Simulation summary

compound; space group; system; theory; remark; result
Ga2TeS; R3m, No. 160; 2D sheet, 1L; r2SCAN+D3(BJ); -; harmonic mean of the directional hole effective masses 0.186 m_e
AlGaO3; R3c; -; LDA; -; harmonic mean of the directional hole effective masses 1.452 m_e
V2BiTaLi4O12; R3, No. 146; -; r2SCAN; -; harmonic mean of the directional hole effective masses 1.757 m_e
Sn2SSe3; P2_1/m, No. 11; -; r2SCAN; doubtful; harmonic mean of the directional hole effective masses 0.685 m_e
MgGeO3; R32; -; LDA; doubtful; harmonic mean of the directional hole effective masses 2.396 m_e
Mg2Cs2Br3I3; P-6m2, No. 187; -; PBEsol; -; "harmonic mean of the directional hole effective masses 0.694 m_e; arithmetic mean of the Voigt and Reuss shear moduli 3.71 GPa; E_Hill 10.14 GPa; second-order elastic constant C11 23.70 GPa; second-order elastic constant C12 7.76 GPa; second-order elastic constant C13 4.20 GPa"
β-InSe; -; 2D sheet, 3 monolayers; r2SCAN+D3(BJ); -; harmonic mean of the directional hole effective masses 3.096 m_e
SnZnMgO4; Pmc2_1, No. 26; -; mBJ; -; harmonic mean of the directional hole effective masses 4.870 m_e
MoWO6; Pm, No. 6; 2D sheet, 2 monolayers; PBE; -; harmonic mean of the directional hole effective masses 1.204 m_e
Al5GaSe3S3; -; sheet; RPBE; doubtful; harmonic mean of the directional hole effective masses 3.062 m_e
BiSbSTe2; R3m; -; r2SCAN+D3(BJ); doubtful: the gap is so narrow that the bands may be inverted; harmonic mean of the directional hole effective masses 0.082 m_e
Sn2ZrSr3O9; Cmmm, No. 65; -; PBEsol; doubtful; harmonic mean of the directional hole effective masses 1.118 m_e
PbBr2; Pnma, No. 62; 2D sheet, 1L; rev-vdW-DF2; doubtful; harmonic mean of the directional hole effective masses 2.088 m_e
GeHf2N4; P21/m; -; PBE; doubtful; harmonic mean of the directional hole effective masses 1.347 m_e
ZnSiS3; Cc, No. 9; -; PBEsol; doubtful; harmonic mean of the directional hole effective masses 1.369 m_e
TiZrHfGeO8; I-4, No. 82; -; PBEsol; -; harmonic mean of the directional hole effective masses 2.119 m_e